| Crystal | Symmetry | Case | Functional | Remark | Result |
|---|---|---|---|---|---|
| Au(111) on BaO-ended BaSnO3(001) (cubic perovskite structure) | - | - | r²SCAN+rVV10 | this method failed a lab check: a work of adhesion's change between two substrates | interface separation energy 0.660 J m-2; work of adhesion (lesser of the work of separation and twice the metal surface energy) 0.661 J m-2; wetting angle 117 deg |
| FeGe on CdTe(001) | - | - | r²SCAN with HSE06 band edges | this method failed a lab check: a barrier's change between two contacts on one III–V crystal; this method failed a lab check: a barrier's change between two nitrides or other such compounds on Si or Ge | electron barrier height 0.285 eV; hole barrier height 0.958 eV |
| R-3m Sb2Te3(0001) on R-3m GeSb2Te4(0001) | - | - | r²SCAN+rVV10 | - | work of separation per unit area 0.339 J m-2; shortest film–substrate distance 3.90 Å; interfacial dipole shift 0.00723 eV |
| 4H-SiC covered by amorphous Y0.9Mg0.1O1.45 | - | - | DFT (r2SCAN) | a learned potential made the glass | density of the dielectric 4.70 g/cm^3; insulator's high-frequency relative permittivity ε∞ 3.64 |
| film of NdOBr(001) on TaRuSb(100) | - | - | r²SCAN+rVV10 with HSE06 band edges | 4f levels left out | valence-band offset (film minus the substrate) -3.00 eV; conduction-band offset (film minus the substrate) 1.25 eV |
| Mg(0001)/BaSiO3(001) interface | - | - | r²SCAN+rVV10 | this method failed a lab check: work of separation | work of separation per unit area 0.670 J m-2 |
| Fm-3m Pt(110) on R3c Ag3AsS3(11-20) | - | - | r²SCAN+rVV10 with HSE06 band edges | this method failed a lab check: a barrier's change between two metals on one substrate | electron barrier height 1.50 eV; hole barrier height 0.274 eV |
| R3m GeTe(11-20) on P63mc BeO(11-20) | - | - | r²SCAN+rVV10 with HSE06 band edges | - | valence-band offset (film minus the substrate) 3.77 eV; conduction-band offset (film minus the substrate) -5.12 eV |
| P-3m1 CaMg2N2(0001) on Fm-3m AgBr(111) | - | - | r²SCAN+rVV10 with HSE06 band edges | - | valence-band offset (film minus the substrate) 1.12 eV; conduction-band offset (film minus the substrate) 2.48 eV |
| P63/mcm Zr5Al3C(10-10) on P63/mmc InGaO3(0001) | - | - | r²SCAN+rVV10 with HSE06 band edges | this method failed a lab check: a barrier's change between two metals on one substrate | electron barrier height -0.540 eV; hole barrier height 3.84 eV |
| Cu6InGe | No. 187 | (21-30) face | r²SCAN+rVV10 | - | surface energy γ 1.43 J m-2 |
| monolayer ScOBr stacked on monolayer CdPSe3 | - | - | HSE06 with r²SCAN's spin-orbit shift | - | computed Eg(bottom layer) 2.37 eV; computed Eg(top layer) 4.83 eV |
| film of cubic C(111) on AlSb(111)A, coincidence cell 3 | - | - | r²SCAN+rVV10 with HSE06 band edges | - | valence-band offset (film minus the substrate) -0.815 eV; conduction-band offset (film minus the substrate) 2.94 eV |
| film of orthorhombic CaSnO3(001) on MgAl2O4(110) | - | - | r²SCAN+rVV10 with HSE06 band edges | - | valence-band offset (film minus the substrate) 0.258 eV; conduction-band offset (film minus the substrate) -2.80 eV |
| Fm-3m Pt(100) on P63mc BeO(10-10), fit 4 | - | - | r²SCAN+rVV10 with HSE06 band edges | this method failed a lab check: a barrier's change between two metals on one substrate | electron barrier height 5.73 eV; hole barrier height 3.86 eV |
| AuSn(0001)/Sb2AsS2(20-1) stack | - | - | r²SCAN+rVV10 with HSE06 band edges | this method failed a lab check: a barrier's change between two metals on one substrate | electron barrier height 0.368 eV; hole barrier height 0.238 eV |